When cubic ZnSe(110) covered by cubic GaP(110) is calculated with r2SCAN+rVV10 with HSE06 band edges (remark: this method missed its lab check), the electron barrier from the substrate into the film is 0.27 eV.

When cubic GaAs(110) covered by cubic AlP(110) is calculated with hybrid DFT (HSE06) (remark: this method missed its lab check), the electron barrier from the substrate into the film is -0.27 eV.

When F-43m AlAs(110) on F-43m CdS(110) is calculated with hybrid DFT (HSE06) (remark: this method missed its lab check), the electron barrier from the substrate into the film is 0.85 eV.

We ran r2SCAN+rVV10 on F-43m CdS(100) on F-43m GaAs(100), fit 2 (remark: this method missed its lab check) and found that its electron barrier from the substrate into the film is -0.40 eV.

When tetragonal CuAlSe2(110) covered by tetragonal CuInS2(110), lattice match 2 is calculated with r2SCAN+rVV10 with HSE06 band edges (remark: this method missed its lab check), the electron barrier from the substrate into the film is -1.13 eV.

We ran r2SCAN+rVV10 on cubic C(100) covered by hexagonal GaN(11-20) (remark: this method missed its lab check) and found that its electron barrier from the substrate into the film is -3.47 eV. When C on GaN is measured, the Schottky barrier for electrons is 1.24 eV (graphene contact).

When cubic InP(110) covered by cubic Ge(110) is calculated with r2SCAN+rVV10 (remark: this method missed its lab check), the electron barrier from the substrate into the film is 0.10 eV. In experiments on the interface of Ge with InP, the conduction band offset is 0.04 eV (Ge's edge is the higher, (110) face, amorphous Ge on InP(110), photoemission).

We ran r2SCAN+rVV10 on cubic GaAs(110) covered by monoclinic Ga2O3(100) (remark: this method missed its lab check) and found that its electron barrier from the substrate into the film is 0.27 eV. Experiment gives the interface of GaAs with Ga2O3 a conduction band offset of 0.8 eV (Ga2O3's edge is the higher, MBE film, internal photoemission).